First-principles data

reaction Rh(CH3NC(CH2)NCH3)* → Rh* + CH3NC(CH2)NCH3* on Si-terminated MnP-type RhSi(011) (axes b < a < c) by rev-vdW-DF2 (remark: this method missed its lab check; no saddle was found on the path) -> energy of the proposed path's top above the adsorbed reactant 1.13 eV
process Ti(NH)Br$_4$(a) → Ti(HBr)NBr$_3$(a) at the N/Ti-terminated TiN(100) surface by rev-vdW-DF2 (remark: this method missed its lab check; no saddle was found on the path) -> energy of the proposed path's top above the adsorbed reactant 1.40 eV
the reaction CoH(PF3)2* → CoH(PF3)* + PF3* on Al/Co-terminated CoAl(110) by RPBE//rev-vdW-DF2 (remark: the program warned about an electronic state; no saddle, as the path falls straight to the products; the top lies below the separated reactants or products) -> energy of the proposed path's top above the adsorbed reactant -0.17 eV
reaction Zn(C2H5)(acac)* → Zn(acac)* + C2H5* on Ni(111), acac: acetylacetonate by optB88-vdW//rev-vdW-DF2 (remark: the same calculation in rev-vdW-DF2 missed its lab check; no saddle, as the path falls straight to the products) -> energy of the proposed path's top above the adsorbed reactant 0.42 eV, energy of the proposed path's top relative to the gas-phase reactant -1.57 eV
reaction CH2C* → CH2* + C* on Si-terminated hexagonal MoSi2(10-11) by rev-vdW-DF2 (remark: this method missed its lab check; no saddle was found on the path) -> energy of the proposed path's top above the adsorbed reactant 1.57 eV
the reaction AlH2* → AlH* + H* on Al-terminated γ-TiAl(110) by optB88-vdW//rev-vdW-DF2 (remark: the same calculation in rev-vdW-DF2 missed its lab check; no saddle was found on the path) -> energy of the proposed path's top above the adsorbed reactant 0.06 eV
reaction Cu(CF3C(O)CC(CF3)O)(vtms)* → Cu(vtms)* + CF3C(O)CC(CF3)O* on Cu(111), vtms: vinyltrimethylsilane, SiC5H12 by rev-vdW-DF2 (remark: this method missed its lab check; no saddle was found on the path; the top lies below the separated reactants or products) -> energy of the proposed path's top above the adsorbed reactant 0.04 eV
the reaction AlClI3* → AlI3* + Cl* on Al-terminated θ-CuAl2(001) by rev-vdW-DF2 (remark: this method missed its lab check; an adsorbate has partly split; no saddle was found on the path; the top lies below the separated reactants or products) -> energy of the proposed path's top above the adsorbed reactant -0.05 eV